formula	case	functional	remark	log10 of the gas-surface reaction rate in s⁻¹ per free site at a reactant gas pressure of 1 Torr and 100 °C	log10 of the gas-surface reaction rate in s⁻¹ per free site at a reactant gas pressure of 1 Torr and 200 °C	log10 of the gas-surface reaction rate in s⁻¹ per free site at a reactant gas pressure of 1 Torr and 300 °C	log10 of the gas-surface reaction rate in s⁻¹ per free site at a reactant gas pressure of 1 Torr and 400 °C	log10 of the rate constant in s⁻¹ from the adsorbed state at 100 °C	log10 of the rate constant in s⁻¹ from the adsorbed state at 200 °C
α-cristobalite SiO2(101) with 4.9 single silanols per nm²	reaction O-Hf(NEtMe)2(OH)* + H2O → O-Hf(NEtMe)(OH)2* + HNEtMe (co-reactant's ligand exchange; following O-H* + Hf(NEtMe)4 → O-Hf(NEtMe)3* + HNEtMe and then O-Hf(NEtMe)3* + H2O → O-Hf(NEtMe)2(OH)* + HNEtMe; the grafted Hf is bonded to one O and one OH of the surface), 1.63 nm² cell	transition-state theory on rev-vdW-DF2//r²SCAN+rVV10	r2SCAN+rVV10 missed its lab check on barriers; a lower path may exist	4.8	4.1	3.6	3.3	5.9	7.2